[r2SCAN meta-GGA] a-InGaZnO₄ (low density, 5.53 g/cc), Ga atom (with a share of the trapped electrons; neighbours O at 1.96, 1.97 and 1.97 Å; nearest metal Zn at 2.66 Å; 1.22 Å from the defect) at an O vacancy (charge 0; the missing O was bonded to 2 Ga and 2 Zn; nearest metals Ga at 1.2 Å, Zn at 1.8 Å, Zn at 1.9 Å, Ga at 2.6 Å and Ga at 2.9 Å) (remark: a learned potential made the glass): increase in s-electron count within the atomic sphere relative to the same atom without the defect = 0.15